Computed values

monoclinic HfO2 (-111) surface after fluorination (18.3 × 10¹⁴ F atoms/cm²), surface Hf atom (bonded to 4 F and 4 O; 2.2 Å below the adsorbate-free surface's top heavy atom) beside intact adsorbed MeSH, coverage 0.76 per nm² by r2SCAN on r2SCAN+rVV10 geometries (remark: the surface is metastable, as it has a lower form; a bond of the surface opens) => Bader charge of Hf (ground state) 2.73 e, Bader charge of Hf (with the core hole, counting its charge) 2.92 e